Simulation summary

PdSeI2 [P2_1/m, #11]; rev-vdW-DF2; volume 28.2 Å³/atom
TiPtCuAl [F-43m, #216], (110)-oriented surface, 10.8 Å film; DFT-r2SCAN; work function 4.38 eV